Computed values

We ran HSE06 on Ir on Si's site in beta-Si3N4 (P63/m) (charge -2, spin 1/2, about C1 symmetry, nucleus: Ir with 5 N at 2.01 to 2.43 Å, part of the defect and with the most spin) (remark: transition-metal guests' couplings missed their lab check; the ground state is unsure; much of the isotropic part may be the PAW potential's error; the PAW potential made test molecules' isotropic parts too large; the orbital term is left out, and may be large; the isotropic part lacks core polarization; in a test radical the isotropic part was over 25% off the all-electron value) and found that its ¹⁹³Ir A-tensor principal component of least magnitude is -9.39 MHz, its iridium-193 hyperfine tensor eigenvalue with the second-largest absolute value is -27.6 MHz and its principal value of A(¹⁹³Ir) with the largest magnitude is 57.9 MHz.